Calculated properties

crystal	space group	system	method	result
BiSbSn4	Pmmm	119Sn Mössbauer spectroscopy	r2SCAN+rVV10	mean IS (vs. CaSnO3 or SnO2) 2.65 mm/s
Li2CuO2	Immm	-	r2SCAN+U	V_zz at the Li nucleus -0.189 ×10²¹ V/m²; electric field gradient asymmetry η at the lithium nucleus 0.33; Li quadrupolar coupling magnitude 0.183 MHz; highest ν_NQR(Li) 0.093 MHz; V_zz at the Cu nucleus -4.04 ×10²¹ V/m²; electric field gradient asymmetry η at the copper nucleus 0.21
AsNaO5Rh	C2/c	-	r2SCAN meta-GGA	formation energy -1.35 eV per atom
In2IrMg4Rh	P-6m2	193Ir Mössbauer spectroscopy	r2SCAN meta-GGA	Ir Mössbauer shift δ (w.r.t. Ir metal) 0.28 mm/s
N3Sc2Sn3Ti4	C2/c	-	r2SCAN meta-GGA	electronic density of states N(E_F) with SO coupling 0.55 per eV per atom
BaBiAuTe3	P21/m	-	r2SCAN+rVV10	average Bader volume of Ba 28.3 Å³; average Bader volume of Bi 25.7 Å³; average Bader volume of Au 23.9 Å³; average Bader volume of Te 41.8 Å³
Br2Rh2SSe	Cm	-	r2SCAN + spin-orbit coupling	spin splitting of the valence band 16 meV; spin splitting of the conduction band 0.00 meV; spin-splitting parameter α of the conduction band 0.15 eV Å
C11H14N2O4S	P21	-	r2SCAN+rVV10	nitrogen 2p occupation number per atom 3.9; barycentre of the filled part of the N 2p band referenced to the valence band edge E_v -6.35 eV; sulfur 3p occupation number per atom 1.4; barycentre of the filled part of the S 3p band referenced to the valence band edge E_v -8.01 eV
CeCs2F6Rb	P2_1/c	-	r2SCAN+U	closest Ce–F contact distance 2.30 Å; closest Rb–F contact distance 2.75 Å; closest Cs–F contact distance 2.98 Å
In2La2Mg15	R-3m	-	r2SCAN meta-GGA	lanthanum 5d occupation number per atom 3.0; occupied La 5d band centre relative to E_F -1.41 eV; lanthanum 4f occupation number per atom 0.1; occupied La 4f band centre relative to E_F -0.90 eV; indium 5s occupation number per atom 1.5; occupied In 5s band centre relative to E_F -5.69 eV
B2PrRu2	Fddd	-	r2SCAN meta-GGA	bare intraband plasma frequency ħω_p 2.88 eV; lowest principal unscreened plasma frequency 2.18 eV; solar absorptance at zero transmittance 48 %; T_vis of a 10 nm film 23 %; mean interband ε″ (800–2500 nm) 26
YZn10Zr	Pmmm	-	r2SCAN meta-GGA	yttrium 4d occupation number per atom 2.8; occupied Y 4d band centre relative to E_F -2.26 eV; zirconium 4d occupation number per atom 3.8; occupied Zr 4d band centre relative to E_F -1.78 eV; zinc 3d occupation number per atom 10; occupied Zn 3d band centre relative to E_F -7.83 eV
DyGa3	R-3m	-	r2SCAN meta-GGA	reflectance at 450 nm 66 %; reflectance at 550 nm 68 %; reflectance at 633 nm 69 %; reflectance at 650 nm 69 %
CaPdSb2	Cmcm	-	r2SCAN+rVV10	electronic density of states N(E_F) with SO coupling 0.35 per eV per atom
CaAg2SnF8	P2/m	-	r2SCAN meta-GGA	bulk-to-shear modulus ratio 2.21; longitudinal elastic wave velocity (v_l) 3.34 km s⁻¹; shear wave velocity 1.77 km s⁻¹; mean acoustic wave velocity 1.98 km s⁻¹; Debye temperature 242 K; minimum lattice thermal conductivity 0.65 W m-1 K-1
C22H40N10O8	P-1	-	HSE06 hybrid DFT	calculated minimum direct band gap 4.91 eV; calculated band gap in the presence of spin-orbit coupling 4.91 eV
C10H9NO3	P-1	-	r2SCAN+rVV10 shifted to the HSE06 gap	direct optical absorption onset E_onset at 1 μm⁻¹ 4.84 eV; calculated absorption onset energy minus bandgap 0.04 eV; direct optical absorption onset E_onset at 10 μm⁻¹ 4.85 eV; coefficient of direct absorption for 589 nm light 0.00 per μm; maximum theoretical PV efficiency for a 0.5-micrometer-thick absorber (direct absorption only) 0.0 %
Ca3Se8Y5	R-3m	-	r2SCAN meta-GGA	shear modulus of elasticity 43.5 GPa; Young's modulus E 108 GPa; Poisson's ratio 0.25; ρ 5.07 g/cm³; B 70.9 GPa; universal anisotropy index (5G_V/G_R + K_V/K_R − 6) 1.2
Ir2O12Y5	C2/m	-	r2SCAN meta-GGA	atomic volume 13.2 Å³/atom
AgAuSr	C2/m	-	r2SCAN meta-GGA	electronic density of states N(E_F) with SO coupling 0.32 per eV per atom
HfNa3S6V2	C2/m	-	r2SCAN meta-GGA	valence-band hole effective mass at an angle of 4° to a 3.1 m₀; hole effective mass along b 3.6 m₀; m_h* (4° from c*) 6.4 m₀
ScMg2Ga6	P6/mmm	-	r2SCAN meta-GGA	real permittivity ε′ at 633 nm -14; imaginary permittivity ε″ at 633 nm 34
Sr3IrO6	P1	-	r2SCAN meta-GGA	bulk modulus 102 GPa
CuRhTe4	P2/m	-	r2SCAN+rVV10	electronic density of states N(E_F) with SO coupling 0.35 per eV per atom
BNi2Rh	Cmcm	-	r2SCAN meta-GGA	maximum ρλ over the transport axes 11.5 ×10⁻¹⁶ Ω m²; current spin polarisation P 22 %
MnPt2Cu6	C2/m	-	r2SCAN meta-GGA	V_zz at the Mn nucleus 4.12 ×10²¹ V/m²; electric field gradient asymmetry η at the manganese nucleus 0.03; Mn quadrupolar coupling magnitude 32.9 MHz; highest ν_NQR(Mn) 9.86 MHz
Ti2ReZn	P4/mmm	-	r2SCAN meta-GGA	Re quadrupolar coupling magnitude 690 MHz; highest ν_NQR(Re) 207 MHz; V_zz at the Zn nucleus -1.46 ×10²¹ V/m²; electric field gradient asymmetry η at the zinc nucleus 0.00; Zn quadrupolar coupling magnitude 4.30 MHz; highest ν_NQR(Zn) 1.29 MHz
AgBa4Rh2Zn	P-6m2	-	r2SCAN+rVV10	color coordinate L* 74; CIE a* -3; CIELAB b* -2; chroma (C*_ab) 3
Na2CaZrSi2O7F2	P21/c	-	r2SCAN shifted to the HSE06 gap	static refractive index n(0) 1.62; high-frequency dielectric constant ε_∞ 2.63; real part of the complex refractive index at 589 nm 1.64; Δn (long-wavelength limit) 0.007; optical anisotropy Δn (589 nm) 0.008; Abbe's number 58
B2Ir2RhSc	Cmmm	-	r2SCAN meta-GGA	shear modulus of elasticity 131 GPa; Young's modulus E 337 GPa; Poisson's ratio 0.28; ρ 12 g/cm³; B 259 GPa; universal anisotropy index (5G_V/G_R + K_V/K_R − 6) 0.08
LaZrAu2Ga2	P-6m2	-	r2SCAN meta-GGA	bare intraband plasma frequency ħω_p 3.39 eV; lowest principal unscreened plasma frequency 3.14 eV; energy of the lowest-lying plasmon 13.16 eV; solar absorptance at zero transmittance 49 %; T_vis of a 10 nm film 24 %; hyperbolic window width 0.00 eV
Ag3Br6Cl2Os	C2/m	189Os Mössbauer spectroscopy	r2SCAN+rVV10	Os isomer shift relative to a ¹⁸⁹Ir source 0.77 mm/s